Computed values

orthorhombic Pd2Ge (No. 62) was studied in PBEsol (remark: doubtful: it includes the strain energy of another functional's geometry), where its ΔH_f equals -0.54 eV atom⁻¹. Within PET-OMat-S (machine-learned potential), CsNaH2 (R-3m) (remark: without LO-TO splitting) is found to have a highest Γ-point phonon frequency of 756 cm^-1.